Calculated properties

[PET-OMat-S (machine-learned potential)] C1 Cr1 N4 Ti4 (R3m), C_i (q = 0), supercell size: 40 atoms, reference: pure elements: defect formation energy = 5.09 eV
[r2SCAN+D3(BJ)-ATM] ordered Sc0.5Al0.5N (P2/m), V_N (q = 0) (site 3 of 4), supercell size: 24 atoms, reference: pure elements (remark: doubtful: it includes the strain energy of another functional's geometry): defect formation energy = 4.22 eV
[PBEsol] In1 Pd5 Sc6 (C2/m), V_Pd (q = 0) (site 1 of 3), supercell size: 24 atoms, reference: pure elements: defect formation energy = 2.23 eV
[MACE-MPA-0 (machine-learned potential)] Hf4SSe6Te (P3m1), neutral Se vacancy (site 5 of 6), 36-atom cell, from the pure elements (remark: doubtful: it includes the strain energy of another functional's geometry): defect formation energy = 2.74 eV
[PBEsol] Cu2 Mg1 Sn1 Te4 (P-42m), Te_Sn (q = 0), supercell size: 32 atoms, reference: pure elements: defect formation energy = 1.33 eV
[r²SCAN] HfTi2SiO8 (Cmm2), neutral Ti-on-Hf antisite, 48-atom cell, from the pure elements: defect formation energy = 1.02 eV
[SevenNet-l3i5+D3(BJ) (machine-learned potential)] Mg3 N8 Si3 Y2 (Pm), V_Si (q = 0) (site 2 of 2), supercell size: 32 atoms, reference: pure elements: defect formation energy = 10.91 eV
[HSE06] Al3 As2 Ga3 P4 (Pm), V_Al (q = 0) (site 3 of 3), supercell size: 24 atoms, reference: pure elements (remark: doubtful: it includes the strain energy of another functional's geometry): defect formation energy = 5.25 eV